Computed values

[PBEsol+DMFT] Sr3FeN3 [P63/m], Ba at the Sr position, 1/12 substitution: largest long-lived d-shell local moment in the paramagnetic state = 2.239 μ_B, instantaneous d-shell moment (maximum over sites) = 2.609 μ_B
[HISS] TeAsCl [P63mc], sheet, 3 layers (remark: doubtful): electron work function = 8.13 eV
[DFT-PBEsol] ordered AlP0.5Sb0.5 [Pmn21]: CBM effective mass = 0.27 m₀
[DFT-PBEsol] Ti3Si [Pm-3n], Hf at the Ti position, 1/24 substitution: mean density of states in a window of roughly ±0.4 eV centred on E_F = 1.378 states/eV per atom
[DFT-r2SCAN] (11-20)-oriented CsIrS2 surface [P63/mmc], 7.5 Å thick film: ionization energy = 3.07 eV
[DFT-PBEsol] Na5CuO2S [P4/mmm], Ag at the Cu position, 1/4 substitution: substitutional energy = 0.71 eV
[PET-OMat-S (machine-learned potential)] UReB4 [Cmmm], Nb at the U position, 1/4 substitution: substitutional energy = 1.66 eV
[LAK] Ga5P4Sb [Cm], neutral Ga interstitial, 30-atom cell, from the pure elements (remark: doubtful: it includes the strain energy of another functional's geometry): energy of formation = 4.42 eV
[DFT-r2SCAN] (0 1 0)-oriented Rb2WF4Cl2 surface [C2/m], 9.2 Å thick film: electron affinity = 2.80 eV
[DFT-r2SCAN] Sr4Pd4Au4As4BiSb3 [I4mm]: formation energy = -0.68 eV/atom
[DFT (LDA)] (0 0 1)-oriented MgAgF4 surface [P21/c], 5.4 Å thick film: E_surf = 0.76 J/m2
[PET-OMAD-S (machine-learned potential)] (1 1 0)-oriented HfTiMoPd surface [P4mm], 9.1 Å thick film: E_surf = 1.99 J/m2
[DFT-HSE06] Ta2Al, (101) thin film, ~10 Å thick, outermost Al replaced by Ga: theoretical VBM–CBM gap = 0.00 eV
[PET-OMat-S (machine-learned potential)] ordered Ge0.6Si0.4 [Imm2], neutral Ge self-interstitial, germanium-rich, 30 atoms/cell: energy of formation = 3.48 eV
[r2SCAN+D3(BJ)] Ba4Sr4Ca5 [I4/m] (remark: doubtful: it includes the strain energy of another functional's geometry): formation energy = 0.04 eV/atom
[WC+SOC] Ti3GaAl2, (100) film, about 8 Å thick ({112} on the underlying tetragonal axes): electron work function = 3.98 eV
[DFT-r2SCAN] HfZr2N3 [P-6m2], neutral N self-interstitial, 48-atom host supercell: mean density of states in a window of roughly ±0.4 eV centred on E_F = 0.236 states/eV per atom
[DFT-r2SCAN] MnPt2Ni5 [Pmmm], Ag at the Ni position (site 2 of 4), 1/20 substitution: mean density of states in a window of roughly ±0.4 eV centred on E_F = 0.853 states/eV per atom, spin polarization near the Fermi level = -56.40 %, net spin magnetic moment per cell = 33.16 μ_B, largest on-site spin moment = 3.848 μ_B
[DFT-PBEsol] ZrPt6Al [P4/mmm], neutral Pt vacancy (next to 4 Al and 8 Pt), 32-atom supercell, referenced to the pure elements: energy of formation = 1.73 eV
[PBEsol+DMFT] (1 1 0)-oriented VWGeSi3 surface [P4mm], 4.5 Å thick film: theoretical VBM–CBM gap = 0.00 eV
[DFT-r2SCAN] Cd2Zn3S2Se3 [Imm2], In at the Zn position (next to 2 S and 2 Se), 1/9 substitution (remark: doubtful: the moment doesn't fit the electron count, so bands are partly filled on this k-mesh): theoretical width of the largest electronic gap close to E_F = 1.174 eV, theoretical HOMO-LUMO energy gap ΔE_HL = 0.000 eV
[rSCAN] ScRhPtZn [F-43m]: theoretical VBM–CBM gap = 0.00 eV
[DFT-HSE06] (0 0 1)-oriented Mn2Co surface [I41/amd], 5.2 Å thick film (remark: not the ground state): mean density of states in a window of roughly ±0.2 eV centred on E_F = 0.249 states/eV per atom, spin polarization near the Fermi level = -31.39 %, largest on-site spin moment = 4.000 μ_B
[DFT-r2SCAN] NbMnAs [P-62m], (10-10) surface, 16.7 Å film (remark: not the ground state): net spin moment = 1.13 μ_B/atom